Simulation summary

| compound | symmetry | case | theory | result |
|---|---|---|---|---|
| ThCr2Si2-type ScCo<sub>2</sub>Si<sub>2</sub> | - | - | a learned potential, on slabs that it relaxed and DFT didn't | area-weighted surface energy of the Wulff shape (MLIP-relaxed slabs, no DFT relaxation) 2.34 J/m^2; Wulff area fraction of the main facet family from slabs relaxed with a machine-learning potential but not with DFT 33 %; flatness of the Wulff construction from slabs optimized with a machine-learned interatomic potential and not with DFT 1.268; elongation of the Wulff construction from slabs optimized with a machine learning interatomic potential but not with DFT 1; equilibrium morphology sphericity (slabs optimised by ML potential, not by DFT) 0.95 |
| InNbO<sub>4</sub> | P2/c | - | a learned potential, on slabs that it relaxed and DFT didn't | area-weighted surface energy of the Wulff shape (MLIP-relaxed slabs, no DFT relaxation) 1.24 J/m^2; Wulff area fraction of the main facet family from slabs relaxed with a machine-learning potential but not with DFT 34 %; flatness of the Wulff construction from slabs optimized with a machine-learned interatomic potential and not with DFT 1.2; elongation of the Wulff construction from slabs optimized with a machine learning interatomic potential but not with DFT 1.212; equilibrium morphology sphericity (slabs optimised by ML potential, not by DFT) 0.91 |
| Y<sub>4</sub>AlN<sub>3</sub> | P6<sub>3</sub>/mmc | face: (0 0 1) | a learned potential, on slabs that it relaxed and DFT didn't | area-weighted surface energy of the Wulff shape (MLIP-relaxed slabs, no DFT relaxation) 1.68 J/m^2; Wulff area fraction of the main facet family from slabs relaxed with a machine-learning potential but not with DFT 24 %; flatness of the Wulff construction from slabs optimized with a machine-learned interatomic potential and not with DFT 1; elongation of the Wulff construction from slabs optimized with a machine learning interatomic potential but not with DFT 1.07; equilibrium morphology sphericity (slabs optimised by ML potential, not by DFT) 0.97; Wulff area fraction of {001} from slabs relaxed with a machine-learned potential and not with DFT 10 % |
| MgIrO<sub>4</sub> | P2<sub>1</sub>/c | - | a learned potential, on slabs that it relaxed and DFT didn't | area-weighted surface energy of the Wulff shape (MLIP-relaxed slabs, no DFT relaxation) 1.265 J/m^2; Wulff area fraction of the main facet family from slabs relaxed with a machine-learning potential but not with DFT 53 %; flatness of the Wulff construction from slabs optimized with a machine-learned interatomic potential and not with DFT 1.03; elongation of the Wulff construction from slabs optimized with a machine learning interatomic potential but not with DFT 1.43; equilibrium morphology sphericity (slabs optimised by ML potential, not by DFT) 0.90 |
| tetragonal Sr<sub>2</sub>NiMoO<sub>6</sub> | - | - | a learned potential, on slabs that it relaxed and DFT didn't | area-weighted surface energy of the Wulff shape (MLIP-relaxed slabs, no DFT relaxation) 1.27 J/m^2; Wulff area fraction of the main facet family from slabs relaxed with a machine-learning potential but not with DFT 21 %; flatness of the Wulff construction from slabs optimized with a machine-learned interatomic potential and not with DFT 1; elongation of the Wulff construction from slabs optimized with a machine learning interatomic potential but not with DFT 1.03; equilibrium morphology sphericity (slabs optimised by ML potential, not by DFT) 0.97 |
| La<sub>6</sub>Rh<sub>3</sub>Pd | P2<sub>1</sub>/m | face: (0 0 1) | a learned potential, on slabs that it relaxed and DFT didn't | area-weighted surface energy of the Wulff shape (MLIP-relaxed slabs, no DFT relaxation) 0.94 J/m^2; Wulff area fraction of the main facet family from slabs relaxed with a machine-learning potential but not with DFT 22 %; flatness of the Wulff construction from slabs optimized with a machine-learned interatomic potential and not with DFT 1.246; elongation of the Wulff construction from slabs optimized with a machine learning interatomic potential but not with DFT 1.1; equilibrium morphology sphericity (slabs optimised by ML potential, not by DFT) 0.94; Wulff area fraction of {001} from slabs relaxed with a machine-learned potential and not with DFT 3 % |
| β-VTeO<sub>4</sub> | - | face: (0 1 0) | a learned potential, on slabs that it relaxed and DFT didn't | area-weighted surface energy of the Wulff shape (MLIP-relaxed slabs, no DFT relaxation) 0.65 J/m^2; Wulff area fraction of the main facet family from slabs relaxed with a machine-learning potential but not with DFT 33 %; flatness of the Wulff construction from slabs optimized with a machine-learned interatomic potential and not with DFT 1.28; elongation of the Wulff construction from slabs optimized with a machine learning interatomic potential but not with DFT 1.85; equilibrium morphology sphericity (slabs optimised by ML potential, not by DFT) 0.83; Wulff area fraction of {010} from slabs relaxed with a machine-learned potential and not with DFT 31 % |
| Zr<sub>5</sub>MnSb<sub>2</sub> | I4/mcm | - | a learned potential, on slabs that it relaxed and DFT didn't | area-weighted surface energy of the Wulff shape (MLIP-relaxed slabs, no DFT relaxation) 1.698 J/m^2; Wulff area fraction of the main facet family from slabs relaxed with a machine-learning potential but not with DFT 27 %; flatness of the Wulff construction from slabs optimized with a machine-learned interatomic potential and not with DFT 1; elongation of the Wulff construction from slabs optimized with a machine learning interatomic potential but not with DFT 1.12; equilibrium morphology sphericity (slabs optimised by ML potential, not by DFT) 0.97 |
| SrNiZn | C2/m | - | a learned potential, on slabs that it relaxed and DFT didn't | area-weighted surface energy of the Wulff shape (MLIP-relaxed slabs, no DFT relaxation) 0.81 J/m^2; Wulff area fraction of the main facet family from slabs relaxed with a machine-learning potential but not with DFT 30 %; flatness of the Wulff construction from slabs optimized with a machine-learned interatomic potential and not with DFT 1.29; elongation of the Wulff construction from slabs optimized with a machine learning interatomic potential but not with DFT 1.09; equilibrium morphology sphericity (slabs optimised by ML potential, not by DFT) 0.92 |
| Li2FeI4 | Pnma | - | a learned potential, on slabs that it relaxed and DFT didn't | area-weighted surface energy of the Wulff shape (MLIP-relaxed slabs, no DFT relaxation) 0.18 J/m^2; Wulff area fraction of the main facet family from slabs relaxed with a machine-learning potential but not with DFT 42 %; flatness of the Wulff construction from slabs optimized with a machine-learned interatomic potential and not with DFT 1.28; elongation of the Wulff construction from slabs optimized with a machine learning interatomic potential but not with DFT 1.02; equilibrium morphology sphericity (slabs optimised by ML potential, not by DFT) 0.91 |
| MgCd7O8 | P3m1 | - | a learned potential, on slabs that it relaxed and DFT didn't | area-weighted surface energy of the Wulff shape (MLIP-relaxed slabs, no DFT relaxation) 1.18 J/m^2; Wulff area fraction of the main facet family from slabs relaxed with a machine-learning potential but not with DFT 41 %; flatness of the Wulff construction from slabs optimized with a machine-learned interatomic potential and not with DFT 1; elongation of the Wulff construction from slabs optimized with a machine learning interatomic potential but not with DFT 1.3; equilibrium morphology sphericity (slabs optimised by ML potential, not by DFT) 0.939 |
| Ba2LaCu3O7 | Pmmm | - | a learned potential, on slabs that it relaxed and DFT didn't | area-weighted surface energy of the Wulff shape (MLIP-relaxed slabs, no DFT relaxation) 1.064 J/m^2; Wulff area fraction of the main facet family from slabs relaxed with a machine-learning potential but not with DFT 44 %; flatness of the Wulff construction from slabs optimized with a machine-learned interatomic potential and not with DFT 1.02; elongation of the Wulff construction from slabs optimized with a machine learning interatomic potential but not with DFT 1.06; equilibrium morphology sphericity (slabs optimised by ML potential, not by DFT) 0.95 |
| stannite Cu2CdSnSe4 | I-42m | face: (0 0 1) | a learned potential, on slabs that it relaxed and DFT didn't | area-weighted surface energy of the Wulff shape (MLIP-relaxed slabs, no DFT relaxation) 0.54 J/m^2; Wulff area fraction of the main facet family from slabs relaxed with a machine-learning potential but not with DFT 34 %; flatness of the Wulff construction from slabs optimized with a machine-learned interatomic potential and not with DFT 1.6; elongation of the Wulff construction from slabs optimized with a machine learning interatomic potential but not with DFT 1; equilibrium morphology sphericity (slabs optimised by ML potential, not by DFT) 0.91; Wulff area fraction of {001} from slabs relaxed with a machine-learned potential and not with DFT 34.3 % |
| Ti<sub>6</sub>CSe<sub>2</sub> | C2/m | - | a learned potential, on slabs that it relaxed and DFT didn't | area-weighted surface energy of the Wulff shape (MLIP-relaxed slabs, no DFT relaxation) 1.81 J/m^2; Wulff area fraction of the main facet family from slabs relaxed with a machine-learning potential but not with DFT 25 %; flatness of the Wulff construction from slabs optimized with a machine-learned interatomic potential and not with DFT 1.338; elongation of the Wulff construction from slabs optimized with a machine learning interatomic potential but not with DFT 1.1; equilibrium morphology sphericity (slabs optimised by ML potential, not by DFT) 0.93 |
| ZrAs<sub>2</sub> | Pnma | - | a learned potential, on slabs that it relaxed and DFT didn't | area-weighted surface energy of the Wulff shape (MLIP-relaxed slabs, no DFT relaxation) 1.39 J/m^2; Wulff area fraction of the main facet family from slabs relaxed with a machine-learning potential but not with DFT 22 %; flatness of the Wulff construction from slabs optimized with a machine-learned interatomic potential and not with DFT 1.02; elongation of the Wulff construction from slabs optimized with a machine learning interatomic potential but not with DFT 1.05; equilibrium morphology sphericity (slabs optimised by ML potential, not by DFT) 0.96 |
| YMoF<sub>6</sub> | R-3 | - | a learned potential, on slabs that it relaxed and DFT didn't | area-weighted surface energy of the Wulff shape (MLIP-relaxed slabs, no DFT relaxation) 0.82 J/m^2; Wulff area fraction of the main facet family from slabs relaxed with a machine-learning potential but not with DFT 42 %; flatness of the Wulff construction from slabs optimized with a machine-learned interatomic potential and not with DFT 1.035; elongation of the Wulff construction from slabs optimized with a machine learning interatomic potential but not with DFT 1; equilibrium morphology sphericity (slabs optimised by ML potential, not by DFT) 0.93 |
| C40 NbSi<sub>2</sub> | P6<sub>2</sub>22 | - | a learned potential, on slabs that it relaxed and DFT didn't | area-weighted surface energy of the Wulff shape (MLIP-relaxed slabs, no DFT relaxation) 2.38 J/m^2; Wulff area fraction of the main facet family from slabs relaxed with a machine-learning potential but not with DFT 48 %; flatness of the Wulff construction from slabs optimized with a machine-learned interatomic potential and not with DFT 1; elongation of the Wulff construction from slabs optimized with a machine learning interatomic potential but not with DFT 1.09; equilibrium morphology sphericity (slabs optimised by ML potential, not by DFT) 0.96 |
| BaAu<sub>2</sub>S<sub>2</sub> | I4<sub>1</sub>/amd | face: (0 0 1) | a learned potential, on slabs that it relaxed and DFT didn't | area-weighted surface energy of the Wulff shape (MLIP-relaxed slabs, no DFT relaxation) 0.57 J/m^2; Wulff area fraction of the main facet family from slabs relaxed with a machine-learning potential but not with DFT 58 %; flatness of the Wulff construction from slabs optimized with a machine-learned interatomic potential and not with DFT 1.3; elongation of the Wulff construction from slabs optimized with a machine learning interatomic potential but not with DFT 1; equilibrium morphology sphericity (slabs optimised by ML potential, not by DFT) 0.91; Wulff area fraction of {001} from slabs relaxed with a machine-learned potential and not with DFT 0.00 % |
| B20 CoGe | P213 | - | a learned potential, on slabs that it relaxed and DFT didn't | area-weighted surface energy of the Wulff shape (MLIP-relaxed slabs, no DFT relaxation) 1.71 J/m^2; Wulff area fraction of the main facet family from slabs relaxed with a machine-learning potential but not with DFT 61 %; flatness of the Wulff construction from slabs optimized with a machine-learned interatomic potential and not with DFT 1; elongation of the Wulff construction from slabs optimized with a machine learning interatomic potential but not with DFT 1; equilibrium morphology sphericity (slabs optimised by ML potential, not by DFT) 0.96 |
| Mg<sub>3</sub>MoO<sub>6</sub> | R3 | - | a learned potential, on slabs that it relaxed and DFT didn't | area-weighted surface energy of the Wulff shape (MLIP-relaxed slabs, no DFT relaxation) 1.40 J/m^2; Wulff area fraction of the main facet family from slabs relaxed with a machine-learning potential but not with DFT 32 %; flatness of the Wulff construction from slabs optimized with a machine-learned interatomic potential and not with DFT 1.13; elongation of the Wulff construction from slabs optimized with a machine learning interatomic potential but not with DFT 1; equilibrium morphology sphericity (slabs optimised by ML potential, not by DFT) 0.95 |
| AlB2-type VB<sub>2</sub> | P6/mmm | - | a learned potential, on slabs that it relaxed and DFT didn't | area-weighted surface energy of the Wulff shape (MLIP-relaxed slabs, no DFT relaxation) 2.63 J/m^2; Wulff area fraction of the main facet family from slabs relaxed with a machine-learning potential but not with DFT 97.6 %; flatness of the Wulff construction from slabs optimized with a machine-learned interatomic potential and not with DFT 1.1; elongation of the Wulff construction from slabs optimized with a machine learning interatomic potential but not with DFT 1; equilibrium morphology sphericity (slabs optimised by ML potential, not by DFT) 0.89 |
| HfPtAl | P-62m | - | a learned potential, on slabs that it relaxed and DFT didn't | area-weighted surface energy of the Wulff shape (MLIP-relaxed slabs, no DFT relaxation) 2.21 J/m^2; Wulff area fraction of the main facet family from slabs relaxed with a machine-learning potential but not with DFT 45.4 %; flatness of the Wulff construction from slabs optimized with a machine-learned interatomic potential and not with DFT 1.01; elongation of the Wulff construction from slabs optimized with a machine learning interatomic potential but not with DFT 1; equilibrium morphology sphericity (slabs optimised by ML potential, not by DFT) 0.97 |
| Ba<sub>3</sub>SeO<sub>6</sub> | R-3 | - | a learned potential, on slabs that it relaxed and DFT didn't | area-weighted surface energy of the Wulff shape (MLIP-relaxed slabs, no DFT relaxation) 0.69 J/m^2; Wulff area fraction of the main facet family from slabs relaxed with a machine-learning potential but not with DFT 57 %; flatness of the Wulff construction from slabs optimized with a machine-learned interatomic potential and not with DFT 1; elongation of the Wulff construction from slabs optimized with a machine learning interatomic potential but not with DFT 1.33; equilibrium morphology sphericity (slabs optimised by ML potential, not by DFT) 0.91 |
| FeSb<sub>2</sub>O<sub>6</sub> | P4<sub>2</sub>/mnm | face: (0 0 1) | a learned potential, on slabs that it relaxed and DFT didn't | area-weighted surface energy of the Wulff shape (MLIP-relaxed slabs, no DFT relaxation) 1.25 J/m^2; Wulff area fraction of the main facet family from slabs relaxed with a machine-learning potential but not with DFT 39 %; flatness of the Wulff construction from slabs optimized with a machine-learned interatomic potential and not with DFT 1; elongation of the Wulff construction from slabs optimized with a machine learning interatomic potential but not with DFT 1.13; equilibrium morphology sphericity (slabs optimised by ML potential, not by DFT) 0.94; Wulff area fraction of {001} from slabs relaxed with a machine-learned potential and not with DFT 12.1 % |
| Ba<sub>4</sub>Y<sub>2</sub>Cu<sub>6</sub>NiO<sub>15</sub> | Amm2 | - | a learned potential, on slabs that it relaxed and DFT didn't | area-weighted surface energy of the Wulff shape (MLIP-relaxed slabs, no DFT relaxation) 1.13 J/m^2; Wulff area fraction of the main facet family from slabs relaxed with a machine-learning potential but not with DFT 37 %; flatness of the Wulff construction from slabs optimized with a machine-learned interatomic potential and not with DFT 1.221; elongation of the Wulff construction from slabs optimized with a machine learning interatomic potential but not with DFT 1.03; equilibrium morphology sphericity (slabs optimised by ML potential, not by DFT) 0.94 |
| Sr2CeNb2N6 | I4/mmm | - | a learned potential, on slabs that it relaxed and DFT didn't | area-weighted surface energy of the Wulff shape (MLIP-relaxed slabs, no DFT relaxation) 1.23 J/m^2; Wulff area fraction of the main facet family from slabs relaxed with a machine-learning potential but not with DFT 40 %; flatness of the Wulff construction from slabs optimized with a machine-learned interatomic potential and not with DFT 1.609; elongation of the Wulff construction from slabs optimized with a machine learning interatomic potential but not with DFT 1; equilibrium morphology sphericity (slabs optimised by ML potential, not by DFT) 0.88 |
| Mn<sub>6</sub>Fe<sub>7</sub> | C2/m | - | a learned potential, on slabs that it relaxed and DFT didn't | area-weighted surface energy of the Wulff shape (MLIP-relaxed slabs, no DFT relaxation) 2.451 J/m^2; Wulff area fraction of the main facet family from slabs relaxed with a machine-learning potential but not with DFT 11 %; flatness of the Wulff construction from slabs optimized with a machine-learned interatomic potential and not with DFT 1.02; elongation of the Wulff construction from slabs optimized with a machine learning interatomic potential but not with DFT 1.01; equilibrium morphology sphericity (slabs optimised by ML potential, not by DFT) 0.96 |
| La<sub>3</sub>YO<sub>6</sub> | R-3 | - | a learned potential, on slabs that it relaxed and DFT didn't | area-weighted surface energy of the Wulff shape (MLIP-relaxed slabs, no DFT relaxation) 1.24 J/m^2; Wulff area fraction of the main facet family from slabs relaxed with a machine-learning potential but not with DFT 27 %; flatness of the Wulff construction from slabs optimized with a machine-learned interatomic potential and not with DFT 1.06; elongation of the Wulff construction from slabs optimized with a machine learning interatomic potential but not with DFT 1; equilibrium morphology sphericity (slabs optimised by ML potential, not by DFT) 0.94 |
| AgGaCr4S8 | F-43m | - | a learned potential, on slabs that it relaxed and DFT didn't | area-weighted surface energy of the Wulff shape (MLIP-relaxed slabs, no DFT relaxation) 0.85 J/m^2; Wulff area fraction of the main facet family from slabs relaxed with a machine-learning potential but not with DFT 60 %; flatness of the Wulff construction from slabs optimized with a machine-learned interatomic potential and not with DFT 1; elongation of the Wulff construction from slabs optimized with a machine learning interatomic potential but not with DFT 1; equilibrium morphology sphericity (slabs optimised by ML potential, not by DFT) 0.94 |
| Hf<sub>2</sub>TiO<sub>6</sub> | P4<sub>2</sub>/mnm | - | a learned potential, on slabs that it relaxed and DFT didn't | area-weighted surface energy of the Wulff shape (MLIP-relaxed slabs, no DFT relaxation) 1.32 J/m^2; Wulff area fraction of the main facet family from slabs relaxed with a machine-learning potential but not with DFT 55 %; flatness of the Wulff construction from slabs optimized with a machine-learned interatomic potential and not with DFT 1; elongation of the Wulff construction from slabs optimized with a machine learning interatomic potential but not with DFT 1.42; equilibrium morphology sphericity (slabs optimised by ML potential, not by DFT) 0.89 |
| CuCdAlTe3 | Cm | - | a learned potential, on slabs that it relaxed and DFT didn't | area-weighted surface energy of the Wulff shape (MLIP-relaxed slabs, no DFT relaxation) 0.49 J/m^2; Wulff area fraction of the main facet family from slabs relaxed with a machine-learning potential but not with DFT 35 %; flatness of the Wulff construction from slabs optimized with a machine-learned interatomic potential and not with DFT 1.09; elongation of the Wulff construction from slabs optimized with a machine learning interatomic potential but not with DFT 1.11; equilibrium morphology sphericity (slabs optimised by ML potential, not by DFT) 0.92 |
| K<sub>2</sub>NaFeO<sub>3</sub> | P-1 | - | a learned potential, on slabs that it relaxed and DFT didn't | area-weighted surface energy of the Wulff shape (MLIP-relaxed slabs, no DFT relaxation) 0.57 J/m^2; Wulff area fraction of the main facet family from slabs relaxed with a machine-learning potential but not with DFT 24 %; flatness of the Wulff construction from slabs optimized with a machine-learned interatomic potential and not with DFT 1.51; elongation of the Wulff construction from slabs optimized with a machine learning interatomic potential but not with DFT 1.1; equilibrium morphology sphericity (slabs optimised by ML potential, not by DFT) 0.87 |